Relaxed structures from a DFT study of Cr on Ga's site at the perfect screw dislocation in GaAs (F-43m)

They can include metastable forms and reference structures, such as a clean host or a free molecule. Learned potentials proposed many of the starting structures, and made any amorphous part.

The defect in the dipole's cell (As288CrGa287, charge +1, net moment 3.6 μB), relaxed in r2SCAN:
576
Lattice="21.2493 -19.6576 2.0034 20.655 19.6576 -2.0062 0 0 16.0337" pbc="T T T"
Ga 30.109 10.23 -0.963
As 13.842 9.345 -0.756
As 27.778 9.463 -0.753
Ga 13.837 6.89 -0.682
As 25.471 6.179 -0.566
Ga 16.153 10.181 -0.605
Ga 23.125 10.259 -0.571
As 16.151 12.638 -0.572
Ga 25.429 13.558 -0.592
As 18.511 6.124 -0.512
Ga 20.822 6.963 -0.493
As 20.81 9.42 -0.536
As 23.114 12.717 -0.509
Ga 18.46 13.476 -0.479
Ga 18.54 3.671 -0.365
As 18.436 15.93 -0.329
Ga 20.735 16.784 -0.296
Ga 40.718 0.4 0.029
As 20.656 19.234 -0.025
Ga 5.786 0.483 0.115
Ga 30.065 0.545 0.268
As 25.705 -3.655 0.378
Ga 14.121 -2.955 0.385
As 5.687 2.923 0.39
Ga 28.022 -2.815 0.462
Ga 35.965 3.628 0.479
Ga 8.002 3.697 0.622
As 11.852 -3.881 0.698
As 8.009 6.164 0.733
As 30.407 -6.937 0.826
Ga 11.81 -6.297 0.78
As 33.664 2.755 0.758
Ga 31.294 6.951 0.923
As 10.336 9.406 0.975
As 31.294 9.411 0.992
As 9.46 -6.97 1.125
Ga 10.329 6.943 1.059
Ga 32.713 -6.119 1.175
As 32.692 -3.625 1.249
As 28.946 6.252 1.221
Ga 12.665 10.185 1.196
As 12.725 2.784 1.329
Ga 28.96 3.831 1.299
Ga 26.617 10.279 1.293
As 15.017 6.091 1.366
Ga 24.306 6.996 1.446
As 17.323 9.38 1.415
As 24.297 9.453 1.418
As 26.615 12.742 1.365
Ga 14.97 13.484 1.401
Ga 7.039 -2.768 1.53
Ga 35.01 -2.831 1.531
Ga 15.029 3.633 1.516
As 21.993 6.155 1.519
Ga 17.331 6.923 1.468
Ga 19.636 10.216 1.469
As 19.624 12.672 1.519
Ga 21.933 13.513 1.519
As 4.738 -3.639 1.587
As 26.672 2.905 1.574
As 10.71 -0.567 1.663
As 19.713 2.851 1.675
Ga 22.016 3.699 1.66
As 21.898 15.967 1.68
As 34.892 -0.356 1.87
Ga 12.944 0.37 1.919
Ga 26.641 0.437 1.885
As 17.505 -0.452 2.021
As 24.365 -0.394 1.97
Ga 2.278 0.438 2.007
Ga 19.798 0.403 1.965
Ga 37.231 0.396 2.034
As 6.955 -0.332 2.099
As 20.002 -16.807 2.308
Ga 22.305 -15.954 2.316
As 22.202 -3.688 2.284
Ga 17.571 -2.904 2.276
Ga 24.505 -2.836 2.318
As 19.925 -6.985 2.446
Ga 22.235 -6.143 2.446
As 15.27 -3.75 2.406
As 37.18 2.834 2.42
Ga 4.532 3.731 2.411
As 22.284 -13.499 2.454
Ga 17.63 -12.739 2.507
Ga 24.595 -12.662 2.522
As 24.594 -10.202 2.55
Ga 19.935 -9.442 2.499
Ga 15.28 -6.205 2.546
As 15.313 -13.568 2.616
As 17.622 -10.28 2.555
As 26.914 -6.902 2.6
As 29.272 -3.624 2.598
Ga 10.61 -2.913 2.617
Ga 26.908 -9.359 2.678
As 9.174 3.014 2.724
Ga 12.967 -9.475 2.771
As 12.969 -7.025 2.781
Ga 29.244 -6.094 2.775
Ga 32.482 3.694 2.808
Ga 30.064 0.61 2.889
As 32.476 6.144 2.877
Ga 30.113 10.249 3.048
Ga 9.073 0.608 3.07
As 11.522 6.11 3.131
As 33.915 -7.017 3.175
Ga 8.288 -6.1 3.193
Ga 11.522 3.642 3.228
Ga 31.574 -2.901 3.332
As 30.137 3.014 3.256
Ga 13.84 6.92 3.327
Ga 27.785 7.012 3.278
As 13.83 9.382 3.251
As 27.784 9.467 3.272
As 8.312 -3.628 3.366
As 25.471 6.186 3.444
Ga 16.147 10.201 3.394
Ga 23.122 10.251 3.438
As 16.136 12.663 3.421
Ga 25.425 13.548 3.409
As 36.203 -3.707 3.523
As 18.504 6.112 3.495
Ga 20.816 6.956 3.513
As 20.808 9.412 3.471
As 23.112 12.708 3.497
Ga 18.452 13.487 3.527
Ga 3.542 -2.834 3.649
As 16.217 2.81 3.58
Ga 18.528 3.656 3.644
Ga 25.493 3.731 3.561
Ga 38.515 -2.895 3.687
As 23.189 2.888 3.682
As 18.421 15.942 3.678
Ga 20.724 16.791 3.716
As 27.936 -0.328 3.869
As 3.383 -0.394 3.996
As 20.968 -0.421 3.989
As 38.465 -0.446 3.967
Ga 16.264 0.371 3.965
Ga 23.248 0.439 3.956
Ga 40.753 0.407 4.011
As 20.639 19.24 4.004
As 13.936 -0.481 4.069
Ga 5.651 0.439 4.078
Ga 33.931 0.396 4.054
As 23.478 -16.771 4.296
Ga 18.832 -15.987 4.345
As 18.74 -3.723 4.293
Ga 21.04 -2.871 4.26
As 31.697 -0.56 4.298
Ga 18.764 -6.178 4.445
As 25.698 -3.634 4.383
Ga 14.077 -2.926 4.393
Ga 28.001 -2.765 4.436
As 5.707 2.908 4.4
As 18.808 -13.532 4.49
As 25.761 -13.473 4.532
Ga 21.118 -12.692 4.467
As 21.109 -10.235 4.506
Ga 23.423 -9.397 4.538
As 16.456 -7.016 4.536
As 23.415 -6.937 4.475
Ga 35.985 3.644 4.486
Ga 16.461 -9.47 4.576
Ga 25.73 -6.095 4.56
Ga 14.15 -12.746 4.667
Ga 28.075 -12.653 4.7
As 14.149 -10.297 4.728
As 28.077 -10.2 4.703
As 11.743 -3.66 4.684
As 33.68 2.801 4.691
Ga 7.995 3.833 4.682
As 30.413 -6.967 4.84
Ga 11.759 -6.145 4.781
As 7.986 6.255 4.757
Ga 30.403 -9.422 4.929
Ga 31.28 6.96 4.937
As 10.338 9.411 4.985
As 31.286 9.416 5.003
As 9.451 -6.944 5.142
Ga 10.332 6.954 5.066
Ga 32.764 -6.293 5.181
As 28.962 6.166 5.243
Ga 12.665 10.18 5.24
As 32.808 -3.878 5.252
Ga 28.96 3.699 5.347
Ga 26.605 10.289 5.301
As 12.718 2.734 5.367
As 15.011 6.074 5.369
As 17.32 9.379 5.412
As 24.293 9.448 5.427
As 26.599 12.741 5.377
Ga 14.98 13.446 5.434
Ga 7.058 -2.81 5.505
Ga 15.026 3.608 5.532
As 21.987 6.156 5.526
Ga 17.325 6.918 5.473
Ga 24.299 6.99 5.456
Ga 19.635 10.216 5.474
As 19.625 12.675 5.521
Ga 21.938 13.517 5.524
As 4.743 -3.655 5.587
Ga 35.075 -2.943 5.568
As 26.645 2.923 5.583
Ga 9.035 0.555 5.677
As 19.711 2.851 5.68
Ga 22.015 3.702 5.664
As 21.906 15.975 5.682
Ga 26.746 0.482 5.845
As 35.144 -0.498 5.938
Ga 19.783 0.401 5.94
As 17.501 -0.459 5.968
As 6.827 -0.389 6.03
As 24.441 -0.379 5.975
Ga 37.383 0.381 6.034
Ga 12.848 0.329 6.134
Ga 2.277 0.438 6.056
As 20.011 -16.804 6.312
Ga 22.311 -15.958 6.32
As 22.212 -3.679 6.3
Ga 17.561 -2.908 6.27
Ga 24.515 -2.823 6.333
As 15.262 -3.758 6.387
As 37.198 2.815 6.414
Ga 4.529 3.728 6.395
As 22.289 -13.502 6.461
Ga 17.634 -12.728 6.519
Ga 24.599 -12.662 6.532
Ga 19.94 -9.435 6.512
As 19.93 -6.978 6.46
Ga 15.278 -6.211 6.541
Ga 22.241 -6.137 6.458
As 15.32 -13.557 6.634
As 17.627 -10.271 6.568
As 24.591 -10.207 6.557
As 26.901 -6.928 6.602
As 29.225 -3.654 6.571
Ga 12.962 -9.475 6.748
Ga 26.908 -9.386 6.68
As 12.96 -7.021 6.73
As 9.167 2.869 6.656
Ga 29.221 -6.112 6.771
Ga 10.608 -3.014 6.831
Ga 32.437 3.651 6.815
As 31.65 -0.587 6.888
As 32.46 6.114 6.874
Ga 31.563 -3.015 7.135
As 10.693 -0.589 7.086
As 11.506 6.099 7.134
Ga 30.106 10.239 7.061
As 33.915 -7.027 7.247
Ga 8.268 -6.107 7.215
Ga 11.477 3.638 7.204
As 30.122 2.881 7.334
Ga 13.837 6.886 7.334
Ga 27.774 7.02 7.254
As 13.842 9.339 7.259
As 27.776 9.468 7.266
As 8.27 -3.65 7.406
Ga 16.155 10.172 7.407
Ga 23.124 10.258 7.446
As 16.153 12.626 7.438
Ga 25.429 13.557 7.425
As 18.509 6.126 7.503
As 25.468 6.181 7.452
Ga 20.821 6.963 7.524
As 20.809 9.42 7.48
As 23.113 12.717 7.508
Ga 18.459 13.473 7.538
As 36.216 -3.76 7.58
As 16.241 2.817 7.596
Ga 25.486 3.725 7.598
Ga 38.513 -2.909 7.714
Ga 3.556 -2.827 7.652
As 23.179 2.888 7.689
Ga 18.54 3.672 7.651
As 18.434 15.928 7.691
Ga 20.732 16.782 7.723
As 27.78 -0.393 7.945
Ga 33.801 0.331 7.854
Ga 23.23 0.437 7.933
As 38.456 -0.463 8.03
As 3.478 -0.383 8.015
As 20.935 -0.418 7.985
Ga 16.428 0.381 7.969
As 20.645 19.231 8.006
As 14.187 -0.503 8.057
Ga 40.732 0.401 8.051
Ga 5.783 0.48 8.135
As 23.473 -16.768 8.31
As 18.723 -3.718 8.299
Ga 21.025 -2.868 8.264
Ga 29.984 0.563 8.283
Ga 18.839 -15.987 8.353
As 25.698 -3.657 8.394
Ga 14.122 -2.953 8.403
As 5.684 2.921 8.409
As 18.811 -13.535 8.496
As 25.764 -13.473 8.545
Ga 21.12 -12.696 8.473
As 21.109 -10.24 8.514
Ga 23.421 -9.403 8.547
As 16.441 -7.011 8.546
As 23.411 -6.947 8.485
Ga 18.753 -6.175 8.453
Ga 28.011 -2.815 8.471
Ga 35.977 3.606 8.471
Ga 16.448 -9.469 8.586
Ga 25.725 -6.112 8.567
As 33.67 2.73 8.648
Ga 8 3.694 8.64
Ga 14.132 -12.741 8.674
Ga 28.071 -12.634 8.744
As 14.126 -10.279 8.736
As 28.075 -10.184 8.729
As 11.852 -3.879 8.716
As 30.402 -6.953 8.842
Ga 11.811 -6.295 8.799
As 8.006 6.16 8.751
Ga 30.408 -9.415 8.941
Ga 31.29 6.954 8.944
As 10.332 9.396 8.992
As 31.293 9.413 9.014
As 9.459 -6.964 9.146
Ga 10.327 6.936 9.077
Ga 32.713 -6.159 9.194
As 28.942 6.256 9.238
Ga 12.663 10.167 9.216
As 32.703 -3.679 9.269
As 12.725 2.784 9.346
Ga 28.954 3.834 9.313
Ga 26.617 10.279 9.313
As 15.016 6.09 9.384
As 17.322 9.378 9.433
As 24.296 9.453 9.436
As 26.615 12.741 9.383
Ga 14.979 13.433 9.427
Ga 7.039 -2.77 9.548
Ga 15.029 3.632 9.534
As 21.992 6.155 9.537
Ga 17.33 6.921 9.486
Ga 24.305 6.996 9.465
Ga 19.635 10.215 9.486
As 19.623 12.671 9.537
Ga 21.932 13.512 9.536
As 4.737 -3.64 9.604
Ga 35.032 -2.933 9.573
As 26.667 2.904 9.591
As 10.71 -0.567 9.681
As 19.712 2.852 9.693
Ga 22.016 3.698 9.679
As 21.896 15.966 9.698
As 34.898 -0.492 9.902
Ga 12.945 0.37 9.936
Ga 26.607 0.434 9.901
As 17.505 -0.451 10.039
As 24.34 -0.398 9.99
Ga 2.27 0.435 10.033
Ga 19.799 0.404 9.984
Ga 37.215 0.369 10.029
As 6.955 -0.334 10.118
As 20.006 -16.807 10.326
Ga 22.307 -15.954 10.335
As 22.197 -3.692 10.301
Ga 17.571 -2.904 10.294
Ga 24.498 -2.839 10.335
As 15.27 -3.75 10.424
As 37.163 2.809 10.427
Ga 4.528 3.727 10.431
As 22.283 -13.5 10.471
Ga 17.624 -12.745 10.522
Ga 24.594 -12.665 10.54
Ga 19.933 -9.446 10.517
As 19.922 -6.988 10.463
Ga 22.232 -6.146 10.463
As 15.309 -13.585 10.626
As 17.62 -10.286 10.571
As 24.591 -10.206 10.567
As 26.905 -6.911 10.616
Ga 15.28 -6.205 10.564
As 29.256 -3.642 10.604
Ga 10.61 -2.912 10.635
Ga 26.903 -9.366 10.695
As 9.173 3.013 10.742
Ga 12.967 -9.476 10.79
As 12.969 -7.026 10.8
Ga 29.234 -6.108 10.787
Ga 32.481 3.624 10.792
Ga 30.018 0.602 10.871
As 32.48 6.092 10.874
Ga 9.073 0.608 11.088
As 11.521 6.108 11.149
Ga 30.116 10.241 11.071
As 33.915 -7.042 11.198
Ga 8.288 -6.101 11.214
Ga 11.522 3.64 11.247
Ga 31.56 -2.95 11.321
As 30.129 2.999 11.266
Ga 13.839 6.917 11.347
Ga 27.786 7.009 11.298
As 13.83 9.378 11.274
As 27.784 9.464 11.291
As 8.313 -3.629 11.385
Ga 16.149 10.19 11.42
Ga 25.425 13.547 11.426
As 18.503 6.112 11.513
As 25.472 6.185 11.463
Ga 20.816 6.955 11.531
As 20.807 9.412 11.489
Ga 23.121 10.251 11.455
As 16.14 12.647 11.454
As 23.111 12.707 11.514
Ga 18.452 13.482 11.548
As 36.22 -3.776 11.552
As 16.217 2.81 11.598
Ga 25.495 3.729 11.58
Ga 38.511 -2.909 11.712
Ga 3.541 -2.835 11.667
As 23.19 2.888 11.701
Ga 18.528 3.656 11.662
As 18.42 15.938 11.702
Ga 20.721 16.788 11.735
As 27.914 -0.339 11.876
As 38.413 -0.46 11.997
As 3.383 -0.396 12.016
As 20.966 -0.422 12.012
Ga 16.264 0.371 11.984
Ga 23.245 0.438 11.982
Ga 40.715 0.396 12.04
As 20.629 19.237 12.02
As 13.936 -0.482 12.087
Ga 33.904 0.329 12.057
Ga 5.65 0.438 12.097
As 31.661 -0.603 12.211
As 23.473 -16.773 12.317
As 18.739 -3.726 12.311
Ga 21.039 -2.873 12.279
Ga 18.818 -16.003 12.361
As 25.692 -3.641 12.398
Ga 14.077 -2.927 12.41
Ga 27.995 -2.774 12.446
As 5.707 2.907 12.418
As 18.799 -13.545 12.505
Ga 21.11 -12.701 12.484
As 21.104 -10.242 12.523
As 23.41 -6.943 12.492
Ga 18.761 -6.182 12.462
Ga 35.975 3.62 12.5
As 25.758 -13.477 12.551
Ga 16.457 -9.478 12.593
Ga 23.418 -9.402 12.555
As 16.453 -7.022 12.553
Ga 25.725 -6.101 12.577
Ga 14.146 -12.766 12.677
Ga 28.071 -12.658 12.717
As 14.146 -10.313 12.743
As 28.071 -10.207 12.72
As 11.743 -3.662 12.701
As 33.679 2.746 12.691
Ga 7.995 3.833 12.7
Ga 11.759 -6.147 12.799
As 7.986 6.255 12.774
Ga 30.397 -9.431 12.946
As 30.403 -6.979 12.854
Ga 31.295 6.916 12.948
As 10.337 9.413 13.003
As 31.293 9.385 13.019
Ga 10.332 6.955 13.084
As 9.452 -6.95 13.163
Ga 32.753 -6.313 13.196
As 32.79 -3.902 13.257
As 28.968 6.155 13.26
Ga 12.663 10.185 13.26
Ga 26.605 10.288 13.318
As 12.718 2.734 13.384
Ga 28.968 3.689 13.367
As 15.011 6.073 13.389
As 17.321 9.376 13.437
As 24.293 9.447 13.444
As 26.599 12.74 13.394
Ga 7.058 -2.811 13.522
As 21.988 6.155 13.544
Ga 17.326 6.916 13.494
Ga 24.3 6.99 13.474
Ga 19.636 10.215 13.492
As 19.627 12.673 13.54
Ga 14.976 13.451 13.459
Ga 21.939 13.517 13.541
As 4.744 -3.656 13.604
Ga 35.065 -2.998 13.563
As 26.651 2.917 13.601
Ga 15.026 3.608 13.55
Ga 9.037 0.555 13.694
As 19.712 2.85 13.698
Ga 22.015 3.701 13.682
As 21.909 15.974 13.698
Ga 26.762 0.476 13.87
As 35.046 -0.585 13.981
As 17.5 -0.461 13.987
As 6.829 -0.39 14.047
As 24.452 -0.38 13.999
Ga 19.782 0.4 13.961
Ga 37.291 0.348 14.076
Ga 2.269 0.437 14.072
Ga 12.848 0.329 14.151
As 19.992 -16.813 14.333
Ga 22.297 -15.965 14.34
As 22.213 -3.681 14.317
Ga 17.561 -2.909 14.288
As 15.261 -3.761 14.405
Ga 24.517 -2.825 14.352
As 37.163 2.795 14.446
Ga 4.527 3.729 14.411
As 22.282 -13.508 14.478
Ga 17.627 -12.74 14.535
Ga 24.594 -12.667 14.549
Ga 19.936 -9.441 14.529
As 19.929 -6.982 14.477
Ga 22.24 -6.139 14.475
As 15.314 -13.577 14.647
As 17.623 -10.281 14.585
As 24.587 -10.211 14.574
As 26.899 -6.93 14.618
Ga 15.276 -6.216 14.558
As 29.216 -3.658 14.583
Ga 26.905 -9.388 14.697
As 12.959 -7.029 14.746
As 9.168 2.87 14.673
Ga 12.961 -9.485 14.762
Ga 29.219 -6.115 14.786
Ga 10.608 -3.015 14.847
As 31.685 -0.585 14.755
Ga 32.458 3.59 14.863
As 32.476 6.073 14.899
Ga 31.548 -2.996 15.127
As 10.694 -0.589 15.103
Ga 8.268 -6.108 15.232
Ga 11.478 3.64 15.221
As 11.507 6.102 15.151
As 33.909 -7.019 15.268
Ga 27.779 7.016 15.271
As 8.27 -3.651 15.423
As 30.128 2.869 15.358
As 36.203 -3.752 15.604
As 16.241 2.816 15.613
Ga 25.49 3.722 15.614
Ga 38.504 -2.908 15.734
Ga 3.557 -2.826 15.668
As 23.182 2.887 15.706
Cr 33.712 0.421 15.848
As 3.482 -0.382 16.026
As 20.941 -0.418 16.004
As 27.832 -0.392 15.965
Ga 16.427 0.38 15.986
Ga 23.239 0.436 15.954
As 14.186 -0.504 16.074
As 38.435 -0.461 16.051
As 23.47 -16.769 16.326
As 18.725 -3.719 16.316
Ga 21.027 -2.869 16.282
Ga 18.813 -16.004 16.376
As 18.802 -13.546 16.514
Ga 21.112 -12.703 16.49
As 21.107 -10.245 16.53
As 23.413 -6.947 16.502
Ga 18.752 -6.176 16.469
As 25.764 -13.471 16.561
Ga 16.447 -9.473 16.602
Ga 23.42 -9.405 16.564
As 16.441 -7.014 16.562
Ga 25.728 -6.111 16.585
Ga 14.135 -12.75 16.688
As 28.078 -10.178 16.746
Ga 28.072 -12.629 16.761
As 14.125 -10.286 16.751
Ga 30.411 -9.404 16.958
